| Compound | Case | Theory | Remark | Quadrupole coupling C_Q of ¹⁷O [MHz] |
|---|---|---|---|---|
| amorphous InGaZnO4 of low density (5.53 g/cm³) | O atom (bonded to 1 In and 2 Ga at 1.81 to 2.14 Å), defect-free, quenched sample 1 | r2SCAN with semicore states | such values missed their lab check; a learned potential made the glass | 4.51 |